Simulation summary

When C12H18P2O5 (space group P1, #1) (under 1.5 GPa pressure) is calculated with r2SCAN+D3(BJ), the electron band mass is 2.05 m0. When C5H6N2O5 (space group P-1) is calculated with rVV10 (remark: doubtful), the electron band mass is 6.22 m0. We ran r2SCAN+D3(BJ)-ATM on C28H16N2 (space group C2/c, #15) (+1.2% [010]/[001] shear strain) (remark: doubtful) and found that its electron band mass is 4.37 m0. When C20H16Br2 (space group P-1, #2) (under 6 GPa pressure) is calculated with rVV10 (remark: doubtful: the cell isn't fully relaxed), the electron band mass is 1.16 m0. We ran PBEsol on Bi4Ba3O9 (space group R32, #155) (remark: doubtful) and found that its electron band mass is 0.38 m0. We ran r²SCAN on 4H-SiC (+4.5% [1-100]/[11-20] shear strain) and found that its electron band mass is 0.34 m0. Experimentally, unstrained SiC (4H, P63mc) has an electron mass of 0.4 m_e (per valley with 3 valleys, used for Richardson constant on (0001)). We ran r²SCAN on NiBaO3 (space group P63mc, #186) (-1% (10-10) biaxial strain) (remark: doubtful) and found that its electron band mass is 1.46 m0. When PtZrO4 (space group I41md, #109) is calculated with TM, the electron band mass is 1.03 m0.